Calculations on a vacuum-separated ZrO<sub>2</sub> (110) slab containing 4 cation layers and constructed from the monoclinic structure (space group P21/c) (bare) with LDA on r2SCAN+rVV10 geometries (remark: not checked against measurements) yield a surface energy (mean of both faces) of 1.51 J/m², an energy relative to the bulk monoclinic (P21/c) phase of 905.7 meV per cation and a magnitude of the difference between its faces' vacuum levels of 0.00 eV.

Calculations on gaseous ReOF4 (name: tetrafluorooxorhenium) with PBE0-D3(BJ)//ωB97X-D3(BJ) (remark: not checked against measurements) yield a vertical ionization energy of 10.87 eV, an adiabatic ionization energy of 10.46 eV, a vertical electron affinity of 2.26 eV, an adiabatic electron affinity of 2.63 eV and an anion vertical detachment energy of 3.18 eV.

With r2SCAN, we obtain for the 180° wall between polar domains on the (21-30) plane of wurtzite AlN (an IDB* with a kink every 2½ cells, whose step moves those kinks) (remark: not checked against measurements) a wall energy of 278.4 mJ/m², a barrier for the whole wall to move one step of 201.0 mJ/m² and a change in polarization across the wall of 269.3 μC/cm².

With ωB97X-D3(BJ), we obtain for the gas-phase abstraction Ir(MeCp)(cod) + OH → Ir(cyclo[CH2CH2CHCHCH2CHCHCH])(MeCp) + H2O (cod: 1,5-cyclooctadiene) an activation entropy at 298 K and 1 bar (from separated reactants, doublet path) of -148.1 J/(mol K) and a zero-point contribution to the activation enthalpy (from separated reactants, doublet path) of -0.8 kJ/mol.

With PBEsol (partly with r2SCAN force constants) + T-matrix and Boltzmann transport, we obtain for interstitial Mg in bixbyite In2O3 (Ia-3) (charge +2, no free-carrier scattering, 1e20 defects/cm³) (remark: the same calculation in r2SCAN missed its lab check on dopants that give free carriers; the defect's scattering is probably a little low) a lattice thermal conductivity at 300 K (with only the defect's force-constant change, as if it had no mass) of 11.0 W/(m K).

Calculations on Hf(NO3)4 adsorbed on a full inhibitor layer of bis(dimethylamino)dimethylsilane (bound by SiMe2(NMe2)2 + H* → SiC4H12N* + C2H7N; 2.1 per nm²) on amorphous SiO<sub>2</sub> with 4.1 OH per 100 Å² of surface (1.45 nm² cell) with transition-state theory on HSE06-D3(BJ)//r2SCAN+rVV10 (remark: not checked against measurements; one patch of a glass that a learned potential made; the slab has a lower form; with estimated vibrations) yield a log10 of the rate constant of molecular desorption in s⁻¹ (150 °C) of 12.8.

With r2SCAN on HSE06 geometries, we obtain for H<sub>i</sub>–V<sub>Ga</sub> in zinc-blende gallium arsenide (F-43m, #216) (charge -1, spin 1/2, about Cs symmetry, nucleus: As with 4 Ga at 2.45 to 2.47 Å, 4.14 Å from the atom with the most spin, mean of 2 alike) (remark: probably depends on the cell's size; rough, as it's sensitive to the k-mesh) a quadrupole coupling eQVzz/h of ⁷⁵As of -5.00 MHz.

Calculations on gaseous HfHF (name: fluorohydridohafnium) with ωB97X-D3(BJ) yield a Hf-H distance of 1.847 Å, a Hf-F distance of 1.890 Å and a F-Hf-H angle of 122 degrees.

Calculations on the reaction [C6H5S]* + HfCp(NMe2)3 → NMe2* + [C6H5S]Hf(C5H5)(NMe2)2 (HfCp(NMe2)3 = (cyclopentadienyl)tris(dimethylamido)hafnium) at a full inhibitor layer of benzenethiol (bound by PhSH + NH2* → C6H5S* + NH3; 3.4 per nm²) on amorphous Si<sub>3</sub>N<sub>4</sub>, surface groups: 4.3 NH<sub>2</sub>/nm² + 4.3 NH/nm² (1.16 nm² cell, gas at 10 Pa) with transition-state theory on optB88-vdW//r2SCAN+rVV10 (remark: not checked against measurements; from a constrained structure, not a true saddle; its edge-sharing tetrahedra may be unusually reactive; one patch of a glass that a learned potential made; the final products' energy is unknown; the slab has a lower form; with estimated vibrations) yield a log10 of the net rate per site in s⁻¹, ignoring competing reactions (150 °C) of -61.3, a log10 of the net rate per site in s⁻¹, ignoring competing reactions (250 °C) of -50.4 and a log10 of the net rate per site in s⁻¹, ignoring competing reactions (350 °C) of -43.0.

Calculations on TS2 (MoO<sub>2</sub>(OH)-OMoO<sub>2</sub>OH + HCl, Mo–O cleavage, MoO<sub>3</sub> cluster model, aq.) (3 further explicit waters, etchant at 1 mol/L, its parts already together, a path on which the metal first binds the new group; at this point: H transfer) with B3LYP-D4/C-PCM yield a Mo-O distance (bond to the leaving group) of 2.007 Å and a magnitude of the imaginary frequency of 634 cm-1.

With r2SCAN, we obtain for F on O's site in wurtzite BeO (P63mc) (in its lowest form at each charge) (remark: not checked against measurements) a lowest principal value of the elastic dipole (positive if it expands the crystal) (charge -1, Fermi level at the valence band top) of 8.5 eV, a middle principal value of the elastic dipole (positive if it expands the crystal) (charge -1, Fermi level at the valence band top) of 9.2 eV and a highest principal value of the elastic dipole (positive if it expands the crystal) (charge -1, Fermi level at the valence band top) of 20.2 eV.

With r2SCAN, we obtain for an In atom (bonded to 4 O; 2.61 Å from the defect) at interstitial H (charge +1; as a hydroxyl; nearest metals In at 2.4 Å, Zn at 2.5 Å, Zn at 2.6 Å, In at 2.6 Å and Ga at 2.7 Å) in glassy InGaZnO<sub>4</sub> (remark: not checked against measurements; a learned potential made the glass; without the cell's charged background, about 0.2 eV higher per unit of positive charge; with the core hole its sign may differ) an initial-state In 1s binding-energy shift (relative to its element's mean in the defect-free film) of -0.05 eV and an initial-state In 1s binding-energy shift (relative to the same atom without the defect) of 0.10 eV.

Calculations on the Si(111) surface with each topmost Si atom capped by one OH with HSE06 ΔSCF on r2SCAN+rVV10 geometries (remark: an idealized termination) yield a core-level Si 2p3/2 binding energy (interior line, about 5 Å deep, from the vacuum level, calibrated to one measured line) of 103.79 eV.

Calculations on the aqueous equilibrium [Ru(H2O)6]³⁺ + C2F3O2⁻ ⇌ [Ru(C2F3O2)(H2O)5]²⁺ + H2O (ligand, in any protonation state: trifluoroacetate) with ωB97M-V/SMD//B3LYP-D4 with 12 explicit outer waters (remark: this method missed its lab check; the method's mean absolute error on like measurements is 1.8 log units) yield a log10 of the binding constant at 25 °C of 2.8 and a standard Gibbs energy of reaction at 25 °C of -16.2 kJ/mol.

Calculations on Al,Si-codoped polar orthorhombic (Pca2_1) ZrO<sub>2</sub> with Al on 12.5% and Si on 6.25% of the cation sites and compensating vacancies on 3.12% of the O sites (stress-free, one quasi-random Zr26Al4Si2O62 cell, single domain, axis 1 the long one and 3 along the polarization as counted from fluorite) with PBEsol (remark: not checked against measurements; the polar phase is strongly distorted) yield a piezoelectric constant e33 of -1.29 C/m², a piezoelectric constant e31 of -0.43 C/m², a piezoelectric constant e32 of -1.70 C/m², a piezoelectric constant e15 of -0.38 C/m² and a piezoelectric constant e24 of 0.55 C/m².

Calculations on Y,Ge-codoped polar orthorhombic (Pca2_1) ZrO<sub>2</sub> with Y on 12.5% and Ge on 6.25% of the cation sites and compensating vacancies on 3.12% of the O sites (stress-free, one quasi-random Zr26Y4Ge2O62 cell, single domain, axis 1 the long one and 3 along the polarization as counted from fluorite) with r2SCAN+rVV10 (remark: not checked against measurements; the polar phase is strongly distorted) yield an elastic constant C44 of 58 GPa, an elastic constant C55 of 60 GPa and an elastic constant C66 of 87 GPa.

With HSE06-D3(BJ)//r2SCAN+rVV10, we obtain for the etch step (*Ge)2(*SiH)GeH + Cl2(g) → (*Ge)2GeHCl + *SiHCl (Cl2 breaking the Ge-Si dimer bond) on (100)-(2×1) Si<sub>0.5</sub>Ge<sub>0.5</sub> with one H on each dimer atom (1.22 nm² cell) (remark: r2SCAN+rVV10 missed its lab check on barriers; a lower path may exist; one random arrangement of the alloy) an activation barrier (from the adsorbed state) of 0.48 eV, a transition-state energy (relative to the separated reactants) of 0.23 eV, a reverse barrier of 3.51 eV and an overall barrier (largest rise from any state to a later one) of 0.48 eV.

Calculations on an O atom (bonded to 4 In; 3.54 Å from the defect) at an O vacancy holding two H (charge 0; as two H on metals; the missing O was bonded to 3 In; nearest metals In at 2.0 Å, In at 2.2 Å, In at 2.5 Å, Zn at 2.6 Å and In at 3.6 Å) in amorphous indium gallium zinc oxide with an atomic ratio of In:Ga:Zn = 3:1:1 with r2SCAN (remark: such values missed their lab check; a learned potential made the glass; the sign means little, as η is near 1) yield a quadrupole coupling C_Q of ¹⁷O of -2.42 MHz and a field-gradient asymmetry η of 0.93.

Calculations on the gas-phase reaction HfCl(OiPr)3 → Hf(OiPr)3 + Cl with PBE0-D3(BJ) (remark: not checked against measurements) yield a bond dissociation enthalpy at 298 K of 519.8 kJ/mol and a reaction entropy at 298 K and 1 bar of 153 J/(mol K).

With r2SCAN, we obtain for Al-doped polar orthorhombic HfO<sub>2</sub> (Pca2₁) with Al on 6.25% of cation sites, compensating vacancies on 1.56% of O sites, and the dopants filling adjacent cation planes normal to b in turn (stress-free, Hf30Al2O63 cell, single domain, axis 1 the long one and 3 along the polarization as counted from fluorite) (remark: not checked against measurements) a piezoelectric constant e33 of -1.58 C/m², a piezoelectric constant e31 of -2.47 C/m², a piezoelectric constant e32 of -1.49 C/m², a piezoelectric constant e15 of -0.39 C/m² and a piezoelectric constant e24 of 0.62 C/m².

With r2SCAN+rVV10, we obtain for adsorbed F<sub>2</sub> on a hydroxylated monoclinic HfO<sub>2</sub>(-111) slab with 2.3 terminal OH, 2.3 bridging OH and 2.3 H<sub>2</sub>O per square nanometre (coverage 0.76 per nm², intact) (remark: at best metastable, as a reacted form is lower in r2SCAN+rVV10) a net Bader charge on the adsorbate of -0.26 e and a vacuum level shift on adsorption of 0.24 eV.

Calculations on the dissociative attachment process e + MoCl<sub>5</sub>(NH<sub>2</sub>) → Cl + MoCl<sub>4</sub>(NH<sub>2</sub>)⁻ in the gas phase with PBE0-D3(BJ)//ωB97X-D3(BJ) (remark: not checked against measurements) yield a thermochemical threshold energy at 0 K of -2.52 eV.

With rev-vdW-DF2, we obtain for HfCp2Me2 adsorbed on bare RuO2(110) (coverage 0.85 per nm², reacted: split into HfC10H10 (on O and Ru) and C2H6 (unbound), 3 Hf-C bonds opened and 1 C-C bond formed) (remark: the same calculation in r2SCAN+rVV10 missed its lab check; other products may be lower) a reactive adsorption energy from the gas (negative if exothermic) of -5.21 eV.

Calculations on a Zn atom (bonded to 4 O; 2.33 Å from the defect) at an O vacancy holding one H (charge -1; as H on metal; the missing O was bonded to 1 In, 1 Ga and 2 Zn; nearest metals In at 1.4 Å, In at 2.1 Å, In at 2.1 Å, Zn at 3.0 Å and Ga at 3.4 Å) in amorphous In-Ga-Zn oxide (In:Ga:Zn = 4:2:3) with r2SCAN (remark: such values missed their lab check; a learned potential made the glass; metals trap two of the electrons, and in HSE06 such forms are almost never as stable as charge +1) yield a quadrupole coupling C_Q of ⁶⁷Zn of 31.8 MHz and a field-gradient asymmetry η of 0.48.

With r2SCAN+rVV10, we obtain for zinc blende GaN with In on 50% of the cation sites (stress-free, one quasi-random Ga24In24N48 cell) an effective coordination number of Ga of 4.0, a mean bond length of Ga of 1.966 Å, an effective coordination number of In of 4.0, a mean bond length of In of 2.140 Å, an effective coordination number of N of 3.8 and a mean bond length of N of 2.033 Å.

Calculations on wurtzite AlN with Ca on 16.7% of the cation sites and Zr on 16.7% of the cation sites ((0001) film at +3% biaxial strain, one quasi-random Al32Ca8Zr8N48 cell, single domain) with LDA (remark: not checked against measurements) yield a piezoelectric constant e33 of 3.00 C/m², a piezoelectric constant e31 of -0.55 C/m², a piezoelectric constant e15 of -0.15 C/m² and a piezoelectric constant e31,f of a clamped film of -2.78 C/m².

Calculations on an O atom (bonded to 2 Ge at 1.74 Å with an angle of 118°; 4.6 Å into the amorphous GeO2 from the interface) in a stack of model structure 2 for the GeO<sub>2</sub>-on-Ge(001) system with PBEsol ΔSCF on HSE06 geometries (remark: atoms' shifts narrowly missed their lab check; one small model of the interface) yield a core-level O 1s binding-energy shift (relative to the mean line inside the amorphous GeO2) of -0.01 eV, an initial-state part of the O 1s shift (relative to the mean line inside the amorphous GeO2) of -0.02 eV and a final-state (screening) part of the O 1s shift (relative to the mean line inside the amorphous GeO2) of 0.01 eV.

Calculations on zirconium disilicide(1 1 0) surface (Cmcm, #63) (outer planes as cut: Si/Si/Si/Si at depths of 0.0/0.7/1.1/1.8 Å, axes: 3.7 × 14.8 × 3.7 Å) with optB88-vdW//rev-vdW-DF2 (remark: not checked against measurements) yield a work function of 5.02 eV. In the lab, ZrSi2 (Cmcm) shows a work function of 3.9 eV (approximate mid-value of reported values).

With rev-vdW-DF2, we obtain for Si in place of one Al atom 2.1 Å below the Al/Ni-terminated NiAl(110) surface (remark: this method missed its lab check on pure metals) a substitution energy (Si taken from solid Si, Al returned to solid Al) of 0.22 eV and a segregation energy (from the like site 4.2 Å deep, negative if this site is favored) of -0.17 eV.

Calculations on B diffusion along the Σ3(111)[1-10] symmetric tilt GB in bcc W with PBEsol (remark: the same calculation in r2SCAN missed its lab check) yield an energy of the substitutional B above the most stable state of B there of 1.38 eV and an energy of the interstitial B above the most stable state of B there of 0.00 eV.

Calculations on an In atom (bonded to 6 O at 2.11 to 2.45 Å) in amorphous indium gallium zinc oxide with an atomic ratio of In:Ga:Zn = 4:1:1 (defect-free, quenched sample 3) with r2SCAN (remark: such values missed their lab check, which had only other elements; a learned potential made the glass) yield a quadrupole coupling C_Q of ¹¹⁵In of 287 MHz and a field-gradient asymmetry η of 0.22.

Calculations on monoclinic P21/c ZrO<sub>2</sub> with 6.25% cation-site Y doping and 1.56% of O sites vacant for charge compensation (clamped to the polar phase's (001) plane at 0% biaxial strain, in its own lowest orientation, one quasi-random Zr30Y2O63 cell) with r2SCAN (remark: not checked against measurements) yield a shortest edge of the pseudocubic cell of 5.088 Å, a middle edge of the pseudocubic cell of 5.296 Å and a longest edge of the pseudocubic cell of 5.341 Å.